- Co1 Pt1 (C2/m), (001) facet, 13.3 Å thick layer: GGA-PBEsol work function 5.31 eV
- Cd1 Li3 (Fm-3m), (110) facet, 13.9 Å thick layer: r²SCAN+D3(BJ) density of states within about 0.2 eV of the Fermi level 0.441 states/eV per atom